| formula | symmetry | method | maximum dynamically screened moment of a d shell in the paramagnetic state [Bohr magnetons] | maximum instantaneous local moment of a d shell [Bohr magnetons] | quasiparticle mass renormalization |
|---|---|---|---|---|---|
| monoclinic Ag7Ni3 | C2/m | PBEsol+DMFT | 0.476 | 0.999 | 2.420 |